Crystal & Space group & Case & Theory & Remark & Result & observed \\
\hline
KLiSO4 & P63 & Cl substituting for O (2-fold site), 1 in 24 & HSE & - & theoretical widest band gap in the vicinity of the Fermi level 2.733 eV; theoretical energy separation between the highest filled and lowest empty states 2.495 eV; net spin magnetic moment per cell 1 μ_B; maximum spin magnetic moment on a single atom 0.161 μ_B & - \\
Sn₂Zr₂S₃Se₅ & P3m1, no. 156 & neutral Sn on the Se site (site 5 of 5), 36-atom cell & DD-RSH-CAM & doubtful: the moment doesn't fit the electron count, so bands are partly filled on this k-mesh & theoretical widest band gap in the vicinity of the Fermi level 0.331 eV; theoretical energy separation between the highest filled and lowest empty states 0.000 eV; net spin magnetic moment per cell 2.5 μ_B; maximum spin magnetic moment on a single atom 0.554 μ_B & - \\
Mo₄S₇Te & P3m1, no. 156 & neutral vacancy on the Mo sublattice (site 3 of 4), 36-atom cell & HSE06+D3(BJ) & - & theoretical widest band gap in the vicinity of the Fermi level 0.872 eV; theoretical energy separation between the highest filled and lowest empty states 0.872 eV & - \\
Zr₃S₂Se₄ & P3m1, no. 156 & N substitutional on Se (site 4 of 4), 1 in 16 & r2SCAN+D3(BJ) & - & theoretical widest band gap in the vicinity of the Fermi level 0.554 eV; theoretical energy separation between the highest filled and lowest empty states 0.000 eV & - \\
Sr₂BaS₃ & P3̄m1, no. 164 & - & r²SCAN & - & theoretical widest band gap in the vicinity of the Fermi level 2.706 eV; theoretical energy separation between the highest filled and lowest empty states 2.706 eV & - \\
ZnCd₃Se₄ & Pm, no. 6 & - & HSE & - & theoretical widest band gap in the vicinity of the Fermi level 1.649 eV; theoretical energy separation between the highest filled and lowest empty states 1.649 eV & - \\
SnPb₄S₂Se₃ & R3m, no. 160 & Cl substitutional on Se (site 3 of 3), 1 in 12 & HSE & - & theoretical widest band gap in the vicinity of the Fermi level 0.591 eV; theoretical energy separation between the highest filled and lowest empty states 0.000 eV & - \\
AgAsS & Pnma & Bi substituting for As, 1 in 8 & HSEsol & - & theoretical widest band gap in the vicinity of the Fermi level 0.465 eV; theoretical energy separation between the highest filled and lowest empty states 0.465 eV & - \\
Al₂Ga₄NP₅ & P3m1, no. 156 & neutral Ga self-interstitial, 36-atom cell & r²SCAN & - & theoretical widest band gap in the vicinity of the Fermi level 0.669 eV; theoretical energy separation between the highest filled and lowest empty states 0.000 eV & - \\
Ga₄As₃Bi & P4̄3m, no. 215 & Sb substitutional on Bi, 1 in 4 & HSE & - & theoretical widest band gap in the vicinity of the Fermi level 0.401 eV; theoretical energy separation between the highest filled and lowest empty states 0.401 eV & - \\
GaInO₃ II & - & - & DFT-LDA & - & theoretical widest band gap in the vicinity of the Fermi level 1.432 eV; theoretical energy separation between the highest filled and lowest empty states 1.432 eV & GaInO3 (β-Ga2O3 type, C2/m): band gap 3.3 eV (approximate) \\
PdKRbBr₄ & Pmmm, no. 47 & Cl substitutional on Br, 1 in 16 & PBE0 & - & theoretical widest band gap in the vicinity of the Fermi level 3.485 eV; theoretical energy separation between the highest filled and lowest empty states 3.485 eV & - \\